DFT-r2SCAN gives Ca3MgAg4 [No. 123] a calculated E_gap of 0.00 eV.
DFT-HSE06 predicts that AcUPu2O8 [No. 47] has a calculated E_gap of 1.31 eV.
GW (G0W0 from r2SCAN) gives Cd3(BO3)2 [Pnnm] a calculated E_gap of 3.84 eV.
DFT-HSE06 gives Cs3Zr7BCl20 [No. 167] a calculated E_gap of 1.91 eV.
DFT-HSE06 gives LiPoO2Br [No. 11] a calculated E_gap of 4.23 eV.
r2SCAN+rVV10 gives Tl2UOF5 [No. 107] a calculated E_gap of 1.94 eV.
DFT-HSE06 predicts that CeRhPO [No. 129] has a calculated E_gap of 0.00 eV.
DFT-HSE06 predicts that Au2GeTe2 [No. 14] has a calculated E_gap of 0.70 eV.